| formula | space group | theory | result |
|---|---|---|---|
| BaLi₄P₂ | R3̄m, no. 166 | PBEsol | elastic constant C13 13.37 GPa; elastic constant C33 97.21 GPa; elastic constant C44 26.33 GPa; Poisson's ratio (Hill average) 0.188; longitudinal speed of sound in a polycrystal 5.451 km/s; transverse speed of sound in a polycrystal 3.379 km/s |
| CHf₄N₃ | P3̄m1, no. 164 | r2SCAN-L | density of states within about 0.2 eV of the Fermi level 0.232 states/eV per atom |
| PtSe₆SnV | Cm, no. 8 | r2SCAN+D3(BJ) | formation energy -0.53 eV/atom |
| CuIrSrZn | R3m, no. 160 | v2-sregTM | density of states within about 0.2 eV of the Fermi level 0.447 states/eV per atom; mean Fermi velocity 4.843 10⁵ m/s |